{"formula": "CaCu2Ge2", "sg": "I4/mmm", "xc": "r2SCAN", "mean phonon frequency (Ca) [cm-1]": 170, "mean phonon frequency (Cu) [cm-1]": 138, "mean phonon frequency (Ge) [cm-1]": 167}